a-MoO<sub>3</sub> with 4.1 OH/nm² (Mo native oxide model), reaction O-H* + Ru(tmm)(CO)3 → O-Ru(CO)3(tmm·H)* (Ru(tmm)(CO)3 = tricarbonyl(trimethylenemethane)ruthenium) at a full inhibitor layer of bis(dimethylamino)dimethylsilane (bound by SiMe2(NMe2)2 + H* → SiC4H12N* + C2H7N; 2.0 per nm²), less one molecule per cell,, lateral cell area: 1.46 nm²
functional: r2SCAN+rVV10
remark: an unconfirmed saddle; one patch of a glass that a learned potential made
length of the reacting H–C bond in the transition-state structure: 1.36 Å
length of the reacting Ru–O bond in the transition-state structure: 3.78 Å
length of the reacting O–H bond in the transition-state structure: 1.34 Å
length of the reacting Ru–C bond in the transition-state structure: 2.41 Å